Computed values

decomposition of adsorbed cyclic CCH$_{2}$CHCHCHCHCH$_{2}$CH into adsorbed cyclic CCCH$_{2}$CHCHCHCHCH$_{2}$ plus adsorbed H on θ-CuAl$_{2}$(101) with Al/Cu termination by harmonic transition-state theory on RPBE//rev-vdW-DF2 (remark: the surface itself rearranges) → decadic logarithm of the forward rate coefficient in s⁻¹ at 200 °C 3.8, decadic logarithm of the forward rate coefficient in s⁻¹ at 300 °C 5.7, decadic logarithm of the forward rate coefficient in s⁻¹ at 400 °C 7.1
reaction MoO2(acac)2* → MoO2(CH3C(O)CC(CH3)O)(acac)* + H* on Mo(110) precovered with 1.1 acac per nm², 1.75 nm² cell, acac: acetylacetonate by harmonic transition-state theory on rev-vdW-DF2 (remark: this method missed its lab check on clean surfaces' barriers; the program warned about an electronic state; the barrier may be far too high, as the path may not begin at the reactant's lowest pose; the search may have missed a lower arrangement of the layer; may be too fast, as any rise to the separated fragments isn't counted) → decadic logarithm of the forward rate coefficient in s⁻¹ at 200 °C 5.0, decadic logarithm of the forward rate coefficient in s⁻¹ at 300 °C 6.4, decadic logarithm of the forward rate coefficient in s⁻¹ at 400 °C 7.4
the reaction N2H4* → NH2NH* + H* on Ru(10-15) precovered with 1.8 (Cp) per nm², 1.69 nm² cell by harmonic transition-state theory on RPBE//rev-vdW-DF2 → decadic logarithm of the forward rate coefficient in s⁻¹ at 200 °C 8.5, decadic logarithm of the forward rate coefficient in s⁻¹ at 300 °C 9.4, decadic logarithm of the forward rate coefficient in s⁻¹ at 400 °C 10.0, log10 of the reverse reaction rate per site in s⁻¹ at unit coverages and 300 °C 2.8
reaction AlH3(N(CH3)3)* → AlH3* + N(CH3)3* on Al-terminated Al3Ti(110) precovered with 15.0 F per nm², surface cell area 1.4 nm² by harmonic transition-state theory on RPBE//rev-vdW-DF2 (remark: the surface itself rearranges; the layer rearranges into a lower form than its reference; an adsorbed state may be short-lived; it may split as it lands; counts from the reactant's rearranged layer; may include a further rebuilding of the surface; may be too fast, as any rise to the separated fragments isn't counted) → decadic logarithm of the forward rate coefficient in s⁻¹ at 200 °C -4.2, decadic logarithm of the forward rate coefficient in s⁻¹ at 300 °C -1.2, decadic logarithm of the forward rate coefficient in s⁻¹ at 400 °C 0.8